Computed values

At the r²SCAN with HSE06 band edges level, a missing O atom (v$_{\mathrm{O}}$) in monoclinic GeSi$_2$O$_6$ (C2/c) (8f (0.11, 0.12, 0.55), growth conditions giving the lowest defect formation energy) (remark: further charges may be stable) shows an E$_{form}$ at the VBM (q = +2) of -3.12 eV, an E$_{form}$ at the VBM (q = +1) of -0.18 eV and an E$_{form}$ at the VBM (q = 0) of 1.48 eV.
According to r²SCAN with HSE06 band edges, interstitial Cu (Cu$_{\mathrm{i}}$) in 2H delafossite copper indium oxide (optimal growth conditions for forming the defect) has an E$_{form}$ at the VBM (q = +1) of 0.68 eV and an E$_{form}$ at the VBM (q = 0) of 2.26 eV.
According to r²SCAN with HSE06 band edges, interstitial Mg (Mg$_{\mathrm{i}}$) in huntite CaMg$_3$(CO$_3$)$_4$ (optimal growth conditions for forming the defect) (remark: further charges may be stable) has an E$_{form}$ at the VBM (q = +2) of -2.50 eV, an E$_{form}$ at the VBM (q = +1) of 1.85 eV and an E$_{form}$ at the VBM (q = 0) of 6.52 eV.
According to r²SCAN with HSE06 band edges, an interstitial H atom (H$_{\mathrm{i}}$) in tetragonal In$_2$MoO$_6$ (P4$_2$/mnm) (optimal growth conditions for forming the defect) (remark: further charges may be stable; Its formation energy is below zero at every Fermi level, so either the crystal takes up this defect in bulk, or a competing phase that would limit it isn't listed) has an E$_{form}$ at the VBM (q = +1) of -2.48 eV and an E$_{form}$ at the VBM (q = 0) of -0.34 eV.